Computed values

compound; symmetry; system; theory; remark; static εr
Cs2NaNbSe4; I-42m; -; DFT-PBEsol; -; 8
Bi2VSbO8; I-4; -; r2SCAN+D3(BJ); -; 44
InAlPAs; Cm; -; DFT-PBEsol; doubtful; 13
ZnSnF6; R-3; +3% biaxial strain in the (0001) plane; DFT-r2SCAN; -; 6